With MACE-MPA-0 (machine-learned potential), we obtain for Ti6Al2O (P-3m1) an energy of formation of -0.9 eV per atom.
Calculations on C6H6S6 (P2_1/c) with optPBE-vdW yield a hole mass (harmonic mean over directions) of 3.648 m_e.